- monoclinic HfO2 [P21/c], Sr on Hf's site next to Ta on Hf's site, charge -2, spin 1/2, about C1 symmetry, nucleus: O with 1 Hf at 1.98 Å, 1 Ta at 2.00 Å and 1 Sr at 2.43 Å, 2.0 Å from the atom with the most spin: HSE06 (remark: the sign means little, as η is near 1) ¹⁷O NQCC -2.11 MHz, η 0.90
- anatase titanium dioxide, substitutional Co impurity at the Ti site, charge -2, spin 3/2, about C2 symmetry, nucleus: O with 2 Ti at 1.86 to 1.87 Å and 1 Co at 2.13 Å, 2.13 Å from the atom with the most spin, mean of 2 alike: r2SCAN on HSE06 geometries ¹⁷O NQCC 1.20 MHz, spin density integrated over the atom's Voronoi cell 0.053 electrons
- α-aluminum oxide [No. 167], H–La defect pair (H_i–La_Al), charge 0, spin 1/2, about C1 symmetry, nucleus: O with 4 Al at 1.87 to 1.97 Å and 1 H at 2.02 Å, 2.02 Å from the atom with the most spin: r2SCAN on HSE06 geometries (remark: this charge is never the stable one) ¹⁷O NQCC 2.23 MHz, spin density integrated over the atom's Voronoi cell 0.058 electrons
- rutile germania [No. 136], F–As defect pair (F_O–As_Ge), charge +1, spin 1/2, about Cs symmetry, nucleus: O with 2 Ge at 1.86 to 1.94 Å and 1 As at 1.94 Å, 1.94 Å from the atom with the most spin: r2SCAN on HSE06 geometries (remark: this charge is never the stable one) ¹⁷O NQCC 8.89 MHz, spin density integrated over the atom's Voronoi cell 0.124 electrons
- rock-salt magnesium oxide, vacancy–Ga defect pair (V_Mg–Ga_Mg), charge +1, spin 1, about C2v symmetry, nucleus: O with 6 Mg at 2.08 to 2.14 Å, 2.95 Å from the atom with the most spin, mean of 4 alike: r2SCAN on HSE06 geometries ¹⁷O NQCC -0.69 MHz, spin density integrated over the atom's Voronoi cell 0.033 electrons
- rutile tin dioxide, Zn–Nb defect pair (Zn_Sn–Nb_Sn), charge +1, spin 1, about C1 symmetry, nucleus: O with 2 Sn at 2.20 to 2.21 Å and 1 Zn at 2.22 Å, 2.88 Å from the atom with the most spin: r2SCAN on HSE06 geometries ¹⁷O NQCC -11.5 MHz, spin density integrated over the atom's Voronoi cell 0.822 electrons
- ordered Hf0.5Zr0.5O2 [No. 7], vacancy–Ga defect pair (V_O–Ga_Hf), polar orthorhombic phase, Hf and Zr in alternate (001) planes, charge -2, spin 1/2, on the O site with 2 Hf and 1 Zr at a mean 2.11 Å, about C1 symmetry, nucleus: O with 1 Hf at 2.02 Å and 2 Zr at 2.03 to 2.11 Å, 5.68 Å from the atom with the most spin: r2SCAN on HSE06 geometries ¹⁷O NQCC -0.99 MHz, spin density integrated over the atom's Voronoi cell 0.021 electrons
- A-type lanthana, Zr–N defect pair (Zr_La–N_O), charge +3, spin 1/2, on the O site with 4 La at a mean 2.39 Å, about C1 symmetry, nucleus: O with 1 Zr at 2.17 Å and 3 La at 2.38 to 2.47 Å, 2.81 Å from the atom with the most spin: r2SCAN on HSE06 geometries ¹⁷O NQCC 0.99 MHz, spin density integrated over the atom's Voronoi cell 0.024 electrons
- beta-gallium(III) oxide, substitutional Ag impurity at the Ga site, charge -1, spin 1/2, on the Ga site with 6 O at a mean 2.00 Å, about C1 symmetry, nucleus: O with 2 Ga at 1.81 to 1.90 Å and 1 Ag at 2.15 Å, 2.15 Å from the atom with the most spin: r2SCAN on HSE06 geometries ¹⁷O NQCC 4.63 MHz, spin density integrated over the atom's Voronoi cell 0.128 electrons
- B4 zinc oxide, substitutional Mn impurity at the Zn site, charge 0, spin 5/2, about C3v symmetry, nucleus: O with 4 Zn at 1.97 to 1.98 Å, 4.97 Å from the atom with the most spin, mean of 9 alike: r2SCAN on HSE06 geometries ¹⁷O NQCC -0.11 MHz, spin density integrated over the atom's Voronoi cell 0.002 electrons
- alpha-quartz SiO2 [P3221], S on O's site next to S on O's site, charge +1, spin 1/2, about C2 symmetry, nucleus: O with 2 Si at 1.60 to 1.62 Å, 3.08 Å from the atom with the most spin, mean of 2 alike: r2SCAN on HSE06 geometries ¹⁷O NQCC -5.28 MHz, spin density integrated over the atom's Voronoi cell 0.002 electrons
- cubic Y2O3 [Ia-3], N on O's site next to a vacancy of Y, charge 0, spin 1, on the Y site with 6 O at a mean 2.28 Å, about C1 symmetry, nucleus: O with 4 Y at 2.29 to 2.31 Å, 3.71 Å from the atom with the most spin: HSE06 (remark: the sign means little, as η is near 1) ¹⁷O NQCC 0.82 MHz, η 0.99